DFT results

Hf3TiCN3 [Immm]
functional: r²SCAN+SOC
density of states within about 0.2 eV of the Fermi level: 0.291 states/eV per atom

cubic MgSc2Cd [Fm-3m], in the MgSc2In lattice
functional: LDA
density of states within about 0.2 eV of the Fermi level: 1.139 states/eV per atom
mean Fermi velocity: 2.205 10⁵ m/s